Calculated properties

- a-In-Ga-O (cation ratio In:Ga = 1:1), O atom (bonded to 4 In; 3.26 Å from the defect) at interstitial H (charge -1; as H on metal; nearest metals In at 1.8 Å, In at 2.1 Å, In at 3.1 Å, Ga at 3.3 Å and Ga at 3.3 Å): r²SCAN (remark: such values missed their lab check; a learned potential made the glass; usually not the lowest form at this charge; includes a lasting rearrangement of the glass) ¹⁷O NMR quadrupolar coupling parameter C_Q 2.00 MHz, electric field gradient asymmetry parameter 0.79